Calculated properties

[transition-state theory on rev-vdW-DF2//r2SCAN+rVV10] bare TiN(100) surface, reaction HexSH → C6H13S* + H* (by S-H scission, with the H going to the surface's N; HexSH = hexanethiol), 1.16 nm² periodic slab, gas held at 10 Pa (remark: this method missed its lab check on sticking probabilities; crowded by its periodic images): log10 of the rate constant of the reaction from the adsorbed state in s⁻¹ (250 °C) = 11.1
[transition-state theory on rev-vdW-DF2//r2SCAN+rVV10] Cu₂O(100) with 5.6 bridging OH/nm² (model of native copper oxide), reaction Ru(chd)(CO)3 → C9H7O3Ru* + H* (by C-H scission; Ru(chd)(CO)3 = tricarbonyl(1,3-cyclohexadiene)ruthenium), 1.43 nm² periodic slab, gas held at 10 Pa (remark: this method missed its lab check on sticking probabilities; a lower path may exist; with estimated vibrations): log10 of the rate constant of the reaction from the adsorbed state in s⁻¹ (250 °C) = -5.5
[transition-state theory on HSE06-D3(BJ)//r2SCAN+rVV10] amorphous SiO₂ film surface with an areal OH density of 4.1/nm², reaction [C2H3O2]* + TiCl4 → Cl* + [C2H3O2]TiCl3 at a full inhibitor layer of acetic acid (bound by AcOH + OH* → C2H3O2* + H2O; 3.4 per nm²), less one molecule per cell,, 1.45 nm² periodic slab, gas held at 10 Pa (remark: not checked against measurements; an unconfirmed saddle; one patch of a glass that a learned potential made; the slab has a lower form; with estimated vibrations): log10 of the rate constant of the reaction from the adsorbed state in s⁻¹ (250 °C) = -1.6
[transition-state theory on HSE06-D3(BJ)//r2SCAN+rVV10] amorphous Si₃N₄ with 4.3 NH₂ and 4.3 NH per 100 Å² of surface, reaction N-H* + MoCl5 → N-MoCl4* + HCl at a full inhibitor layer of pivalic acid (bound by tBuCOOH + NH2* → C5H9O2* + NH3; 3.4 per nm²), 1.16 nm² periodic slab, gas held at 10 Pa (remark: not checked against measurements; from a constrained structure, not a true saddle; its edge-sharing tetrahedra may be unusually reactive; its electronic state is in doubt; one patch of a glass that a learned potential made; the slab has a lower form; with estimated vibrations): log10 of the rate constant of the reaction from the adsorbed state in s⁻¹ (400 °C) = -30.3
[transition-state theory on rev-vdW-DF2//r2SCAN+rVV10] bare Mo(110), reaction OctSH → C8H17S* + H* (by C-H scission; OctSH = 1-octanethiol), 1.54 nm² cell, gas at 10 Pa (remark: this method missed its lab check on sticking probabilities; with estimated vibrations): log10 of the rate constant of the reaction from the adsorbed state in s⁻¹ (250 °C) = 6.0
[transition-state theory on rev-vdW-DF2//r2SCAN+rVV10] amorphous HfO₂ film surface with an areal OH density of 6.7/nm², reaction Ti(NMe2)4 → Ti(NMe2)3* + NMe2* (Ti(NMe2)4 = tetrakis(dimethylamido)titanium), 1.19 nm² periodic slab, gas held at 10 Pa (remark: this method missed its lab check on sticking probabilities; a lower path may exist; includes a rearrangement of the surface; one patch of a glass that a learned potential made; with estimated vibrations): log10 of the rate constant of the reaction from the adsorbed state in s⁻¹ (250 °C) = 1.6
[transition-state theory on rev-vdW-DF2//r2SCAN+rVV10] amorphous MoO3 with 4.1 OH per nm² (a model of molybdenum's native oxide), reaction O-H* + Ru(C6H6)(chd) → O-Ru(chd)(C6H6·H)* (Ru(C6H6)(chd) = (benzene)(1,3-cyclohexadiene)ruthenium), 1.46 nm² cell, gas at 10 Pa (remark: this method missed its lab check on sticking probabilities; a lower path may exist; from a constrained structure, not a true saddle; its electronic state is in doubt; one patch of a glass that a learned potential made; with estimated vibrations): log10 of the rate constant of the reaction from the adsorbed state in s⁻¹ (250 °C) = -7.4
[transition-state theory on optB88-vdW//r2SCAN+rVV10] Si(100)-(2×1) with two H per dimer, one on each dimer atom, reaction Si-H* + SiH4 → Si-SiH3* + H2, 1.18 nm² periodic slab, gas held at 10 Pa (remark: r2SCAN+rVV10 missed its lab check on sticking probabilities; with estimated vibrations): log10 of the rate constant of the reaction from the adsorbed state in s⁻¹ (250 °C) = -12.4
[transition-state theory on HSE06-D3(BJ)//r2SCAN+rVV10] Co native oxide surface model: wurtzite CoO(0001), 5.7 OH/nm², all bridging, reaction O-H* + Ru(EtCp)2 → O-Ru(EtCp)* + EtCpH (Ru(EtCp)2 = bis(ethylcyclopentadienyl)ruthenium) at a full inhibitor layer of acetic acid (bound by AcOH + OH* → C2H3O2* + H2O; 5.7 per nm²), less one molecule per cell,, 1.40 nm² periodic slab, gas held at 10 Pa (remark: not checked against measurements; from a constrained structure, not a true saddle; with estimated vibrations): log10 of the rate constant of the reaction from the adsorbed state in s⁻¹ (250 °C) = -25.2
[transition-state theory on rev-vdW-DF2//r2SCAN+rVV10] bare Ru(0001), reaction Ta(NMe2)5 → Ta(NMe2)4* + NMe2* (Ta(NMe2)5 = pentakis(dimethylamido)tantalum) at a full inhibitor layer of butanethiol (bound by BuSH → C4H9S* + ½ H2; 5.7 per nm²), 1.57 nm² cell, gas at 10 Pa (remark: not checked against measurements; a surface atom is drawn up, over an unknown barrier; from a constrained structure, not a true saddle; the top may be a constrained point on the way into the layer; with estimated vibrations): log10 of the rate constant of the reaction from the adsorbed state in s⁻¹ (250 °C) = -55.5
[transition-state theory on optB88-vdW//r2SCAN+rVV10] amorphous Al2O3 with 7.2 OH per nm², reaction O-[C3H7Cl2Si]* + MoCl5 → O-MoCl4* + [C3H7Cl2Si]Cl at a full inhibitor layer of trichloro(propyl)silane (bound by Si(nPr)Cl3 + H* → SiC3H7Cl2* + HCl; 2.7 per nm²), 1.11 nm² cell, gas at 10 Pa (remark: not checked against measurements; one patch of a glass that a learned potential made; the slab has a lower form; with estimated vibrations): log10 of the rate constant of the reaction from the adsorbed state in s⁻¹ (400 °C) = -2.1
[transition-state theory on optB88-vdW//r2SCAN+rVV10] hydroxylated (1̄11) surface of monoclinic ZrO₂, with 4.5 bridging OH groups per nm², reaction SiMe3(NMe2) → SiMe3* + NMe2* (SiMe3(NMe2) = (dimethylamino)trimethylsilane), 1.33 nm² periodic slab, gas held at 10 Pa (remark: r2SCAN+rVV10 missed its lab check on sticking probabilities; includes a rearrangement of the surface; the saddle may be that of another motion; with estimated vibrations): log10 of the rate constant of the reaction from the adsorbed state in s⁻¹ (250 °C) = -1.2
[transition-state theory on HSE06-D3(BJ)//r2SCAN+rVV10] amorphous Si₂N₂O (1.7 NH₂/nm², 3.4 OH/nm², 3.4 NH/nm²), reaction O-[C3H9Si]* + MoO2Cl2 → O-MoOCl2(O[C3H9Si])* at a full inhibitor layer of (dimethylamino)trimethylsilane (bound by SiMe3(NMe2) + H* → SiC3H9* + C2H7N; 2.5 per nm²), 1.18 nm² periodic slab, gas held at 10 Pa (remark: not checked against measurements; its edge-sharing tetrahedra may be unusually reactive; one patch of a glass that a learned potential made; the slab has a lower form; with estimated vibrations): log10 of the rate constant of the reaction from the adsorbed state in s⁻¹ (400 °C) = -2.4
[transition-state theory on optB88-vdW//r2SCAN+rVV10] clean tungsten (110) surface, reaction [CH2O]* + Hf(NMe2)4 → NMe2* + [CH2O]Hf(NMe2)3* (Hf(NMe2)4 = tetrakis(dimethylamido)hafnium) at a full inhibitor layer of trimethoxy(propyl)silane (bound by Si(nPr)(OMe)3 → SiC5H13O2* + CH2O* + ½ H2; 2.0 per nm²), 1.48 nm² periodic slab, gas held at 10 Pa (remark: not checked against measurements; an unconfirmed saddle; with estimated vibrations): log10 of the rate constant of the reaction from the adsorbed state in s⁻¹ (250 °C) = -11.9
[transition-state theory on HSE06-D3(BJ)//r2SCAN+rVV10] amorphous Ta2O5 with 4.7 OH per nm², reaction Ru(tmm)(CO)3 → Ru(tmm)(CO)2* + CO (Ru(tmm)(CO)3 = tricarbonyl(trimethylenemethane)ruthenium) at a full inhibitor layer of aniline (bound by aniline + OH* → C6H6N* + H2O; 3.9 per nm²), 1.27 nm² cell, gas at 10 Pa (remark: not checked against measurements; from a constrained structure, not a true saddle; one patch of a glass that a learned potential made; the slab has a lower form; with estimated vibrations): log10 of the rate constant of the reaction from the adsorbed state in s⁻¹ (250 °C) = -27.2
[transition-state theory on optB88-vdW//r2SCAN+rVV10] clean platinum (111) surface, reaction Mo(NMe2)4 → Mo(NMe2)3* + NMe2* (Mo(NMe2)4 = tetrakis(dimethylamido)molybdenum), 1.07 nm² periodic slab, gas held at 10 Pa (remark: r2SCAN+rVV10 missed its lab check on sticking probabilities; a higher saddle may lie on the way; crowded by its periodic images; its electronic state is in doubt; other bonds change too): log10 of the rate constant of the reaction from the adsorbed state in s⁻¹ (250 °C) = 7.4